Computed values

* Mg2Pt4B (magnesium platinum boride) (Cmmm, No. 65), -2% isotropic strain within the (001) plane: LDA density of states within about 0.2 eV of the Fermi level 0.299 states/eV per atom